Relaxed structures from a DFT study of the reaction CH3Cl(g) → CH3* + Cl* (dissociative adsorption) at the two atoms of one dimer (bare Si and bare Si) on otherwise H-covered 3C-SiC(001)-2×1

They can include metastable forms and reference structures, such as a clean host or a free molecule. Learned potentials proposed many of the starting structures, and made any amorphous part.

A slab (C49ClH33Si64), relaxed in r2SCAN+rVV10 with the first 48 atoms held:
147
Lattice="12.311 0 0 0 12.311 0 0 0 25" pbc="T T F"
H 1.539 1.739 6
H 4.617 1.739 6
H 7.694 1.739 6
H 10.772 1.739 6
H 1.539 4.416 6
H 4.617 4.416 6
H 7.694 4.416 6
H 10.772 4.416 6
H 1.539 7.895 6
H 4.617 7.895 6
H 7.694 7.895 6
H 10.772 7.895 6
H 1.539 10.572 6
H 4.617 10.572 6
H 7.694 10.572 6
H 10.772 10.572 6
Si 1.539 1.21 7.393
Si 4.617 1.21 7.393
Si 7.694 1.21 7.393
Si 10.772 1.21 7.393
Si 1.539 4.946 7.393
Si 4.617 4.946 7.393
Si 7.694 4.946 7.393
Si 10.772 4.946 7.393
Si 1.539 7.365 7.393
Si 4.617 7.365 7.393
Si 7.694 7.365 7.393
Si 10.772 7.365 7.393
Si 1.539 11.101 7.393
Si 4.617 11.101 7.393
Si 7.694 11.101 7.393
Si 10.772 11.101 7.393
C 0 1.539 8.399
C 3.078 1.539 8.399
C 6.156 1.539 8.399
C 9.233 1.539 8.399
C 0 4.617 8.399
C 3.078 4.617 8.399
C 6.156 4.617 8.399
C 9.233 4.617 8.399
C 0 7.694 8.399
C 3.078 7.694 8.399
C 6.156 7.694 8.399
C 9.233 7.694 8.399
C 0 10.772 8.399
C 3.078 10.772 8.399
C 6.156 10.772 8.399
C 9.233 10.772 8.399
Si 3.091 0 9.527
Si 6.145 0 9.526
Si 9.246 0 9.526
Si 12.299 0 9.526
Si 3.089 3.078 9.457
Si 6.144 3.077 9.456
Si 9.243 3.078 9.458
Si 12.298 3.077 9.456
Si 3.09 6.155 9.527
Si 6.147 6.155 9.527
Si 9.249 6.155 9.528
Si 12.297 6.155 9.527
Si 3.089 9.233 9.457
Si 6.144 9.234 9.455
Si 9.244 9.233 9.457
Si 12.298 9.234 9.456
C 1.538 3.077 10.534
C 7.687 3.078 10.533
C 1.538 9.233 10.534
C 7.688 9.233 10.533
C 1.54 0 10.576
C 4.618 0 10.629
C 7.695 0 10.574
C 10.774 0 10.626
C 4.618 3.079 10.587
C 10.773 3.077 10.585
C 1.539 6.155 10.575
C 4.62 6.155 10.63
C 7.696 6.155 10.577
C 10.775 6.155 10.629
C 4.618 9.233 10.587
C 10.773 9.234 10.585
Si 1.539 1.552 11.623
Si 7.697 1.552 11.62
Si 1.533 4.603 11.622
Si 7.727 4.607 11.629
Si 1.534 7.708 11.622
Si 7.728 7.705 11.628
Si 1.539 10.759 11.623
Si 7.697 10.759 11.62
Si 4.619 1.552 11.718
Si 10.772 1.551 11.715
Si 4.613 4.604 11.716
Si 10.767 4.603 11.721
Si 4.613 7.707 11.716
Si 10.767 7.708 11.721
Si 4.619 10.759 11.718
Si 10.773 10.76 11.715
C 0.02 1.546 12.76
C 3.059 1.545 12.76
C 6.179 1.546 12.76
C 9.215 1.542 12.757
C 0.019 4.611 12.764
C 3.056 4.607 12.753
C 6.166 4.607 12.78
C 9.216 4.602 12.752
C 0.02 7.7 12.764
C 3.057 7.703 12.754
C 6.167 7.705 12.778
C 9.217 7.709 12.751
C 0.02 10.765 12.76
C 3.059 10.765 12.76
C 6.179 10.765 12.76
C 9.215 10.769 12.757
Si 6.713 6.157 13.628
Si 0.348 0 13.788
Si 2.729 0 13.788
Si 6.508 0 13.787
Si 8.889 0 13.785
Si 0.347 3.078 13.806
Si 2.728 3.078 13.802
Si 6.525 3.067 13.812
Si 8.907 3.083 13.797
Si 0.338 6.155 13.798
Si 2.721 6.155 13.766
Si 0.347 9.232 13.806
Si 2.729 9.232 13.802
Si 6.525 9.245 13.811
Si 8.907 9.228 13.797
Si 9.065 6.155 13.958
H 3.438 0 15.095
H 5.796 0 15.092
H 9.595 0 15.092
H 11.953 0 15.095
H 3.453 3.088 15.101
H 5.801 3.052 15.111
H 9.61 3.081 15.107
H 11.949 3.074 15.111
H 3.437 6.151 15.068
H 11.991 6.155 15.127
H 3.453 9.224 15.101
H 9.609 9.229 15.107
H 11.949 9.236 15.111
H 5.802 9.257 15.11
Cl 5.76 6.17 15.896
H 8.077 6.223 16.383
C 7.181 6.277 17.01
H 7.094 7.23 17.523
H 7.096 5.433 17.685

A slab (C49ClH33Si64), relaxed in r2SCAN+rVV10 with the first 48 atoms held:
147
Lattice="12.311 0 0 0 12.311 0 0 0 25" pbc="T T F"
H 1.539 1.739 6
H 4.617 1.739 6
H 7.694 1.739 6
H 10.772 1.739 6
H 1.539 4.416 6
H 4.617 4.416 6
H 7.694 4.416 6
H 10.772 4.416 6
H 1.539 7.895 6
H 4.617 7.895 6
H 7.694 7.895 6
H 10.772 7.895 6
H 1.539 10.572 6
H 4.617 10.572 6
H 7.694 10.572 6
H 10.772 10.572 6
Si 1.539 1.21 7.393
Si 4.617 1.21 7.393
Si 7.694 1.21 7.393
Si 10.772 1.21 7.393
Si 1.539 4.946 7.393
Si 4.617 4.946 7.393
Si 7.694 4.946 7.393
Si 10.772 4.946 7.393
Si 1.539 7.365 7.393
Si 4.617 7.365 7.393
Si 7.694 7.365 7.393
Si 10.772 7.365 7.393
Si 1.539 11.101 7.393
Si 4.617 11.101 7.393
Si 7.694 11.101 7.393
Si 10.772 11.101 7.393
C 0 1.539 8.399
C 3.078 1.539 8.399
C 6.156 1.539 8.399
C 9.233 1.539 8.399
C 0 4.617 8.399
C 3.078 4.617 8.399
C 6.156 4.617 8.399
C 9.233 4.617 8.399
C 0 7.694 8.399
C 3.078 7.694 8.399
C 6.156 7.694 8.399
C 9.233 7.694 8.399
C 0 10.772 8.399
C 3.078 10.772 8.399
C 6.156 10.772 8.399
C 9.233 10.772 8.399
Si 3.091 0 9.527
Si 6.145 0 9.526
Si 9.246 0 9.526
Si 12.299 0 9.526
Si 3.089 3.078 9.457
Si 6.144 3.077 9.456
Si 9.244 3.078 9.458
Si 12.298 3.077 9.456
Si 3.09 6.155 9.526
Si 6.147 6.155 9.527
Si 9.249 6.155 9.528
Si 12.297 6.155 9.527
Si 3.089 9.233 9.457
Si 6.144 9.234 9.456
Si 9.244 9.233 9.458
Si 12.298 9.234 9.456
C 1.538 3.077 10.534
C 7.687 3.078 10.533
C 1.538 9.234 10.534
C 7.687 9.233 10.533
C 1.54 0 10.576
C 4.618 0 10.629
C 7.695 0 10.574
C 10.774 0 10.626
C 4.618 3.079 10.587
C 10.773 3.077 10.585
C 1.539 6.155 10.575
C 4.62 6.155 10.63
C 7.696 6.155 10.576
C 10.775 6.155 10.628
C 4.618 9.232 10.587
C 10.773 9.234 10.585
Si 1.539 1.552 11.623
Si 7.697 1.553 11.621
Si 1.533 4.603 11.622
Si 7.728 4.607 11.628
Si 1.533 7.708 11.622
Si 7.728 7.704 11.628
Si 1.539 10.759 11.623
Si 7.698 10.759 11.62
Si 4.619 1.552 11.718
Si 10.773 1.551 11.715
Si 4.613 4.605 11.716
Si 10.766 4.603 11.722
Si 4.613 7.706 11.716
Si 10.766 7.708 11.721
Si 4.619 10.759 11.718
Si 10.773 10.76 11.715
C 0.02 1.546 12.76
C 3.059 1.546 12.76
C 6.179 1.546 12.76
C 9.215 1.542 12.757
C 0.019 4.611 12.764
C 3.057 4.607 12.753
C 6.167 4.608 12.779
C 9.216 4.604 12.752
C 0.019 7.7 12.764
C 3.057 7.704 12.753
C 6.167 7.704 12.778
C 9.216 7.708 12.751
C 0.02 10.765 12.76
C 3.059 10.765 12.76
C 6.179 10.765 12.76
C 9.215 10.769 12.757
Si 6.715 6.156 13.628
Si 0.348 0 13.787
Si 2.729 0 13.788
Si 6.508 0 13.788
Si 8.889 0 13.785
Si 0.347 3.079 13.806
Si 2.728 3.079 13.802
Si 6.526 3.067 13.811
Si 8.908 3.084 13.796
Si 0.338 6.155 13.798
Si 2.72 6.155 13.765
Si 0.347 9.232 13.806
Si 2.729 9.232 13.802
Si 6.525 9.244 13.811
Si 8.908 9.226 13.795
Si 9.07 6.156 13.969
H 3.438 0 15.094
H 5.797 0 15.093
H 9.595 0 15.093
H 11.952 0 15.095
H 3.454 3.088 15.1
H 5.803 3.055 15.11
H 9.609 3.081 15.107
H 11.949 3.074 15.111
H 3.433 6.154 15.069
H 11.994 6.155 15.129
H 3.453 9.223 15.101
H 9.609 9.227 15.107
H 11.949 9.237 15.111
H 5.802 9.257 15.109
Cl 5.744 6.161 15.887
H 7.847 6.979 16.623
H 7.685 5.219 16.872
C 7.195 6.182 16.965
H 6.797 6.356 17.961

A slab (C49ClH33Si64), relaxed in r2SCAN+rVV10 with the first 48 atoms held:
147
Lattice="12.311 0 0 0 12.311 0 0 0 25" pbc="T T F"
H 1.539 1.739 6
H 4.617 1.739 6
H 7.694 1.739 6
H 10.772 1.739 6
H 1.539 4.416 6
H 4.617 4.416 6
H 7.694 4.416 6
H 10.772 4.416 6
H 1.539 7.895 6
H 4.617 7.895 6
H 7.694 7.895 6
H 10.772 7.895 6
H 1.539 10.572 6
H 4.617 10.572 6
H 7.694 10.572 6
H 10.772 10.572 6
Si 1.539 1.21 7.393
Si 4.617 1.21 7.393
Si 7.694 1.21 7.393
Si 10.772 1.21 7.393
Si 1.539 4.946 7.393
Si 4.617 4.946 7.393
Si 7.694 4.946 7.393
Si 10.772 4.946 7.393
Si 1.539 7.365 7.393
Si 4.617 7.365 7.393
Si 7.694 7.365 7.393
Si 10.772 7.365 7.393
Si 1.539 11.101 7.393
Si 4.617 11.101 7.393
Si 7.694 11.101 7.393
Si 10.772 11.101 7.393
C 0 1.539 8.399
C 3.078 1.539 8.399
C 6.156 1.539 8.399
C 9.233 1.539 8.399
C 0 4.617 8.399
C 3.078 4.617 8.399
C 6.156 4.617 8.399
C 9.233 4.617 8.399
C 0 7.694 8.399
C 3.078 7.694 8.399
C 6.156 7.694 8.399
C 9.233 7.694 8.399
C 0 10.772 8.399
C 3.078 10.772 8.399
C 6.156 10.772 8.399
C 9.233 10.772 8.399
Si 3.091 0 9.527
Si 6.145 0 9.526
Si 9.246 0 9.526
Si 12.299 0 9.526
Si 3.088 3.078 9.456
Si 6.144 3.077 9.455
Si 9.243 3.079 9.459
Si 12.297 3.077 9.455
Si 3.09 6.155 9.526
Si 6.148 6.156 9.527
Si 9.25 6.155 9.528
Si 12.297 6.156 9.527
Si 3.089 9.233 9.456
Si 6.145 9.234 9.455
Si 9.244 9.233 9.458
Si 12.298 9.233 9.456
C 1.536 3.076 10.532
C 7.686 3.079 10.535
C 1.538 9.233 10.534
C 7.688 9.234 10.533
C 1.54 -0.001 10.576
C 4.618 0 10.629
C 7.695 0.001 10.574
C 10.774 0 10.626
C 4.618 3.077 10.586
C 10.774 3.077 10.586
C 1.538 6.155 10.574
C 4.62 6.156 10.629
C 7.697 6.156 10.578
C 10.775 6.155 10.63
C 4.618 9.234 10.586
C 10.774 9.233 10.587
Si 1.538 1.551 11.623
Si 7.696 1.553 11.622
Si 1.532 4.601 11.619
Si 7.732 4.608 11.631
Si 1.534 7.706 11.621
Si 7.734 7.706 11.629
Si 1.538 10.758 11.623
Si 7.698 10.76 11.62
Si 4.619 1.552 11.718
Si 10.771 1.551 11.716
Si 4.611 4.603 11.712
Si 10.768 4.603 11.724
Si 4.614 7.709 11.712
Si 10.768 7.706 11.726
Si 4.62 10.76 11.717
Si 10.771 10.759 11.716
C 3.055 4.603 12.744
C 0.02 1.545 12.76
C 3.059 1.544 12.76
C 6.178 1.549 12.762
C 9.214 1.542 12.756
C 0.023 4.612 12.766
C 6.159 4.607 12.784
C 9.218 4.6 12.753
C 0.024 7.696 12.768
C 3.059 7.702 12.751
C 6.164 7.711 12.776
C 9.217 7.709 12.757
C 0.02 10.764 12.761
C 3.06 10.765 12.76
C 6.178 10.767 12.758
C 9.214 10.769 12.757
Si 6.721 6.161 13.601
Si 0.347 0 13.788
Si 2.729 0 13.788
Si 6.508 0.001 13.787
Si 8.889 0 13.785
Si 0.347 3.078 13.806
Si 2.728 3.078 13.799
Si 6.526 3.068 13.819
Si 8.908 3.082 13.8
Si 2.74 6.149 13.76
Si 0.347 6.153 13.804
Si 0.345 9.232 13.806
Si 2.726 9.231 13.796
Si 6.527 9.249 13.811
Si 8.908 9.229 13.801
Si 9.066 6.149 13.975
H 3.532 6.123 15.017
H 9.595 0 15.092
H 11.954 -0.001 15.096
H 3.455 3.092 15.097
H 5.799 3.057 15.115
H 9.612 3.076 15.108
H 11.951 3.074 15.112
H 11.998 6.154 15.132
H 3.448 9.227 15.099
H 9.609 9.237 15.11
H 11.952 9.236 15.114
H 5.794 9.263 15.105
H 3.438 12.309 15.095
H 5.796 12.309 15.092
Cl 6.368 6.33 16.081
H 4.408 7.6 16.54
C 4.923 6.808 17.072
H 4.298 5.931 17.201
H 5.337 7.158 18.013
